crystal, system, method, remark, areal density of contacts from the film's N to the electrode's W [per nm²], shortest length of contacts from the film's N to the electrode's W [Å], mean length of contacts from the film's N to the electrode's W [Å], areal density of contacts from the film's Al to the electrode's W [per nm²], shortest length of contacts from the film's Al to the electrode's W [Å], mean length of contacts from the film's Al to the electrode's W [Å]
(0001)-oriented wurtzite Al0.67Sc0.33N sandwiched between bottom Pt(111) and top W(110) in short circuit, "8 cation planes thick, ordered alloy with zigzag chains of the rarer cation, fcc Pt and bcc W strained to fit the film, abrupt single-domain model, polarized toward the top interface, at the interface that the polarization points toward", r2SCAN+rVV10, not checked against measurements; an electrode reconstructed, 1.2, 2.62, 2.62, 20.5, 2.75, 3.05